Computed values

tetragonal SrHfSb$_2$Te$_2$ in P4mm, Sn-on-Sb substitution (Sn$_{\mathrm{Sb}}$), 1 in 8 | PET-OMat-S+D3(BJ) (machine-learned potential) | substitutional energy: 0.21 eV
orthorhombic ordered Hf$_{0.5}$Ti$_{0.5}$SiO$_4$ in Imm2 | DFT (PBE) (remark: doubtful: it includes the strain energy of another functional's geometry) | TiSi$_3$O$_8$–Hf$_3$TiO$_8$ mixing energy (Immm endmembers as reference): 78.35 meV/atom
rhombohedral ordered GaP$_{0.4}$As$_{0.4}$Sb$_{0.2}$ in R3m, (11-20) face, 4.1 Å film | MACE-MPA-0 (machine-learned potential) | surface energy per unit area: 0.49 J/m²
trigonal ordered Sc$_{0.5}$Ga$_{0.5}$N in P3m1 | HSE03 | calculated band gap E$_g$: 3.15 eV